Computed values

Compound  Symmetry  System  Method  Bader charge of Co (in the lowest state) [e]  Magnetic moment of Co (in the lowest state) [μB]  Relaxation volume (in the lowest state) [Å³]  Shortest Co-C distance (in the lowest state) [Å]
molybdenum monocarbide  P-6m2  Co diffusion by exchange with a vacancy, on Mo's site, paired with a vacancy of Mo  r²SCAN  0.59  0.78  -5.3  2.18